Calculated properties

crystal  symmetry  case  functional  remark  result
SiC  P6₃mc, No. 186  decohesion between adjacent (101̄1) planes, 4H crystal split into Si- and C-terminated halves between atomic planes separated by 0.48 Å  r²SCAN  not checked against measurements  critical cleavage stress σ_c for rigid separation 65.1 GPa; separation δ at maximum traction 0.6 angstrom
gaseous ZnEt2(AsH3)  -  name: (arsine)diethylzinc  binary-encounter-Bethe (BEB) theory on Hartree-Fock orbitals with an ωB97M-V threshold  not checked against measurements  total ionisation cross section σ_ion for 70 eV electrons 19.5 Å²; total ionisation cross section σ_ion for 100 eV electrons 18.8 Å²; total ionisation cross section σ_ion for 200 eV electrons 14.9 Å²; total ionisation cross section σ_ion for 500 eV electrons 8.86 Å²; total ionisation cross section σ_ion for 1000 eV electrons 5.45 Å²
polar o-Hf₀.₅Zr₀.₅O₂ with 6.25% of the cations replaced by Sc and 1.56% of the O sites left vacant as compensation  -  ε = -1% (biaxial), (001) film, Hf₁₅Zr₁₅Sc₂O₆₃ SQS supercell, uniform P reversal, oxygen moving across the cation planes via a Pbcm structure  r²SCAN+rVV10  -  average anion displacement during polarization switching, measured against the cations 0.698 angstrom; effective charge of an anion over its travel -1.99 e
Si  -  N interstitial, charge 0, Cs symmetry, local vibrational mode: the highest of 4  r²SCAN  -  proportion of the vibrational mode's kinetic energy localised on the nitrogen of the defect 0.77; mode KE fraction on one Si (1.73 Å from defect N) 0.14; mode KE fraction on one Si (1.76 Å from defect N) 0.06; mode KE fraction on one Si (1.78 Å from defect N) 0.04; angle between ⟨111⟩ and the displacement of the defect N atom 3 deg
gas-phase reaction SiH3Br → SiH2 + HBr  -  -  transition-state theory on r²SCAN-D4//PBE0-D3(BJ)  not checked against measurements; the saddle lies below the separated products  log10 of the high-pressure-limit unimolecular rate constant k∞ in s⁻¹ at 200 °C -19.0; log10 of the high-pressure-limit unimolecular rate constant k∞ in s⁻¹ at 300 °C -12.7; log10 of the high-pressure-limit unimolecular rate constant k∞ in s⁻¹ at 400 °C -8.6
C  Fd-3m  interstitial W  DD-RSH-CAM  a lower state may be missing; not converged with the cell's size; spin-orbit coupling matters here, and is left out; less sure for a partly filled d or f shell; this method missed its lab check  transition level ε(0/+) measured from the VBM 1.05 eV; transition level ε(0/+) measured down from the CBM 4.50 eV; transition level ε(-/0) measured from the VBM 4.88 eV; transition level ε(-/0) measured down from the CBM 0.68 eV
the reaction Al(Me-amd)(C2H5)* → Al(Me-amd)* + C2H5* on Al/Rh-terminated RhAl(110)  -  Me-amd: N,N'-dimethylacetamidinate  optB88-vdW//rev-vdW-DF2  the same calculation in rev-vdW-DF2 missed its lab check  E_a from the adsorbed reactant 0.77 eV
niobium carbide NbC  Fm3̄m, No. 225  Cu diffusion by exchange with a vacancy, substituting for Nb, as a complex with a vacant Nb site  optB86b-vdW on r²SCAN geometries  the same calculation in r2SCAN missed its lab check  diffusion activation energy at constant vacancy concentration 3.96 eV
splitting of surface-bound Sc(CH₃CH(CH₂)CH₃)I2 into ScI₂ and CH₃CH(CH₂)CH₃ adsorbates on the aluminum/scandium-terminated (111) face of Al₃Sc  -  -  harmonic transition-state theory on optB88-vdW//rev-vdW-DF2  the same calculation in rev-vdW-DF2 missed its lab check on barriers; the saddle is mainly another motion than the bond's breaking  log10 of the forward rate constant in s⁻¹ at 200 °C 5.3; log10 of the forward rate constant in s⁻¹ at 300 °C 6.6; log10 of the forward rate constant in s⁻¹ at 400 °C 7.4; log10 of the reverse rate constant in s⁻¹ at 300 °C, per site at unit coverages 9.5
an adlayer of CO on Hf/N-terminated HfN(100)  -  1.03 nm² cell  optB88-vdW//rev-vdW-DF2  not checked against measurements  ΔE_ads per adsorbate (mean, 1.0 nm^-2, negative = exothermic) -1.19 eV; ΔE_ads per adsorbate (mean, 3.9 nm^-2, negative = exothermic) -1.20 eV; ΔE_ads per adsorbate (mean, 5.8 nm^-2, negative = exothermic) -1.20 eV; ΔE_ads per adsorbate (mean, 7.8 nm^-2, negative = exothermic) -1.20 eV; ΔE_ads per adsorbate (mean, 9.7 nm^-2, negative = exothermic) -1.19 eV; ΔE_ads per adsorbate (mean, 10.7 nm^-2, negative = exothermic) -1.09 eV
dissociation of adsorbed CHNCH into adsorbed CHNC and H on Ir(111)  -  -  harmonic transition-state theory on rev-vdW-DF2  this method missed its lab check on barriers  log10 of the forward rate constant in s⁻¹ at 200 °C 7.5; log10 of the forward rate constant in s⁻¹ at 300 °C 8.5; log10 of the forward rate constant in s⁻¹ at 400 °C 9.2; log10 of the reverse rate constant in s⁻¹ at 300 °C, per site at unit coverages 7.7
rutile SnO₂  P4₂/mnm, No. 136  Mg incorporated on the Sn sublattice  r²SCAN with HSE06 band edges  the host's gap may be too narrow; the carriers probably lie mostly on the host's atoms  transition level ε(2-/-) measured from the VBM 1.57 eV; transition level ε(2-/-) measured down from the CBM 1.29 eV
clean Mo(110)  -  bis(ethylcyclopentadienyl)ruthenium adsorbed on a full inhibitor layer of bis(dimethylamino)dimethylsilane (bound by SiMe2(NMe2)2 → SiC6H17N2* + ½ H2; 2.0 per nm²), simulation cell cross-section 1.54 nm²  optB88-vdW//r²SCAN+rVV10  not checked against measurements  adsorption energy for molecular (undissociated) adsorption, negative if favourable -1.00 eV
gaseous CH2CCH2  -  10 Pa partial pressure, N₂ buffer gas at 100 Pa  unimolecular rate theory on ωB97M(2)//PBE0-D3(BJ)  the same calculation in ωB97M-V missed its lab check on main-group rates; faster routes may be missing  upper-limit log10 k_tot (k_tot in s⁻¹), single-step unimolecular dissociation, all channels, 100 °C -36.3; upper-limit log10 k_tot (k_tot in s⁻¹), single-step unimolecular dissociation, all channels, 200 °C -25.2; upper-limit log10 k_tot (k_tot in s⁻¹), single-step unimolecular dissociation, all channels, 300 °C -18.1; upper-limit log10 k_tot (k_tot in s⁻¹), single-step unimolecular dissociation, all channels, 400 °C -13.1
reaction Ru(C6H6)(chd)* → Ru(C6H6)* + chd* on Ru(0001) precovered with 7.5 H per nm²  -  1.59 nm² cell, chd: 1,3-cyclohexadiene  rev-vdW-DF2  this method missed its lab check on clean surfaces' barriers; the clean surface's value is doubtful; only an estimate, as no saddle converged; it binds differently on the clean surface  difference in gas-referenced transition-state energy between the covered and clean surfaces (covered − clean) 2.11 eV
potarite (PdHg)  -  r2SCAN lattice parameters and atomic positions  HSE06  -  specific Sharvin conductance, (001) plane 0.750 ×10¹⁵ S/m²; specific Sharvin conductance, (100) plane 0.588 ×10¹⁵ S/m²; specific Sharvin conductance, (110) plane 0.490 ×10¹⁵ S/m²; specific Sharvin conductance, (101) plane 0.593 ×10¹⁵ S/m²; specific Sharvin conductance, (111) plane 0.576 ×10¹⁵ S/m²
gas-phase reaction Hf(CH3O)(MeCp)2(CH3) → Hf(HCHO)(MeCp)2 + CH4  -  -  rev-vdW-DF2//PBE0-D3(BJ)  the same calculation in ωB97M-V missed its lab check on main-group barriers  ΔH‡ at 298 K for one step 133.6 kJ/mol
amorphous 1:3:2 indium-gallium-zinc oxide  -  O atom (bonded to 2 In and 2 Ga; 3.72 Å from the defect) at an O vacancy holding one H (charge +1; as H on metal; the missing O was bonded to 1 In, 1 Ga and 1 Zn; nearest metals Zn at 1.7 Å, Ga at 2.0 Å, In at 2.6 Å, Ga at 3.1 Å and Ga at 3.2 Å)  LAK on r²SCAN geometries  such values missed their lab check; a learned potential made the glass  ¹⁷O QCC (C_Q) 3.63 MHz
gaseous HfF4(py)  -  name: tetrafluoro(pyridine)hafnium  binary-encounter-Bethe (BEB) theory on Hartree-Fock orbitals with an ωB97M-V threshold  not checked against measurements; Hartree-Fock's electronic state may differ from DFT's  total ionisation cross section σ_ion for 100 eV electrons 17.2 Å²; total ionisation cross section σ_ion for 200 eV electrons 15.0 Å²; total ionisation cross section σ_ion for 500 eV electrons 9.53 Å²; total ionisation cross section σ_ion for 1000 eV electrons 5.97 Å²
Si–O bond cleavage in SiF₃-OSi(OH)₂F (a cluster model of SiO₂) by OH⁻ in aqueous solution  -  extra explicit waters: 3, etchant: 1 M, mechanism: associative  LC-ωPBE-D3(BJ)/SMD//B3LYP-D4  this method missed its lab check; the change with temperature is unreliable  log10(k_Eyring/s⁻¹) per bond at 80 °C with 1 mol/L etchant 2.8
aqueous hydrolysis of the silicon model compound SiH₂(OH)-SiF₃ at the Si-Si bond  -  associative mechanism, in pure water, 3 extra water molecules treated explicitly  DLPNO-CCSD(T)/CBS//B3LYP-D4 plus ωB97M-V/SMD solvation  this method missed its lab check; the change with temperature is unreliable  log10 k (Eyring, per bond, k in s⁻¹, 80 °C, pure water) 1.4; log10 k (Eyring, per bond, k in s⁻¹, 160 °C, pure water) 2.0
alpha-Al₂O₃  -  missing Al atom neighboring Ge incorporated on the Al sublattice, charge -1, spin 1/2, about C1 symmetry, nucleus: Al with 6 O at 1.84 to 1.99 Å, 1.99 Å from the atom with the most spin  DD-PBE0 on HSE06 geometries  the isotropic part lacks core polarization  isotropic component of the aluminum-27 hyperfine interaction -12.4 MHz; b(²⁷Al) = (A_∥ − A_iso)/2 1.05 MHz
hexafluorobutadiene adsorbed on fluorinated monoclinic ZrO2(-111), with 18.0 F per nm²  -  coverage 0.75 × 10¹⁴ cm⁻², molecular state  r²SCAN+rVV10  the surface is metastable, as it has a lower form  shortest bond from adsorbate F to surface Zr 2.69 angstrom; largest change in carbon-fluorine bond length on adsorption 0.038 angstrom
gas-phase reaction Co(CO)2(NO)(CNMe) → Co(CO)2(NO) + CNMe  -  CNMe: methyl isocyanide  PBE0-D3(BJ)  this method missed its lab check; the functionals disagree widely  bond dissociation enthalpy, ΔH_298 156.9 kJ/mol; ΔS(298 K, 1 bar) for the reaction 151 J/(mol K)